First-principles data

* V₃Cr₅ in P4/mmm, No. 123: PET-OMat-S (machine-learned potential) (remark: without LO-TO splitting) highest-frequency Γ mode without LO–TO splitting 334 cm^-1
* InAlTe₃ in R32, No. 155: DFT-LDA (remark: doubtful: it includes the strain energy of another functional's geometry) formation energy -0.26 eV atom⁻¹
* ZrNbN₂ in C2/m, No. 12: r2SCAN meta-GGA near-Fermi-level density of states (DOS, window half-width ≈ 0.4 eV) 0.431 states/eV per atom
* Ba₄PTe₂I in I4/mmm, No. 139: HSE06 hybrid DFT calculated Eg^dir 1.545 eV
* Ag₂InBS₄ in I4̄, No. 82, (001) plane strained biaxially by +3%, remaining dimensions unchanged: rMS-RPBEl E_strained − E_unstrained 14.20 meV per atom, half-trace of the in-plane stress tensor (compression negative) 3.516 GPa
* SrFe₂O₆ in P3̄1m, No. 162: LDA+U (remark: not the ground state; doubtful) mh* (harmonic average over directions) 3.641 mₑ
* Ba2Al3GaTe8 in P-42m: HISS (remark: doubtful) mh* (harmonic average over directions) 0.482 mₑ
* HgIn2PbCl4 in C2/m: DFT-LDA mh* (harmonic average over directions) 0.398 mₑ
* Si₅C₂Ge₃ in R3m, No. 160, external pressure of 2 GPa: DFT (PBEsol) lowest ω_opt(Γ) (< 0 if imaginary) 58.09 cm^-1
* γ-InSe, under biaxial strain of -2% in the (0001) plane: PET-OMat-S+D3(BJ) (machine-learned potential) cell volume per atom 28.6 Å^3/atom
* TiS in P6̄m2, No. 187: HSEsol+SOC near-Fermi-level density of states (DOS, window half-width ≈ 0.2 eV) 0.104 states/eV per atom
* NbNiB₄ in Cmmm, No. 65: PET-OMat-S (machine-learned potential) (remark: without LO-TO splitting) highest-frequency Γ mode without LO–TO splitting 1022 cm^-1
* MgGaInSe₂Te₂ in C2, No. 5: LMBJ calculated Eg^dir 1.953 eV
* PtAg₄Sn in C2/m, No. 12: r2SCAN meta-GGA lowest ω_opt(Γ) (< 0 if imaginary) 55.91 cm^-1
* MgHgZnTe₃ in Pmm2, No. 25: DFT (PBEsol) mh* (harmonic average over directions) 0.176 mₑ, isotropic shear modulus μ (Hill approximation) 15.38 GPa, aggregate Young's modulus Y (VRH) 41.16 GPa, ν_VRH 0.338, vL (polycrystal) 3.273 km/s
* Hf₂NiAu in P4mm, No. 99: DFT (PBEsol) near-Fermi-level density of states (DOS, window half-width ≈ 0.2 eV) 0.602 states/eV per atom, ⟨vF⟩ 3.955 10⁵ m/s, isotropic shear modulus μ (Hill approximation) 62.92 GPa, aggregate Young's modulus Y (VRH) 166.0 GPa, C11 207.7 GPa, C12 116.3 GPa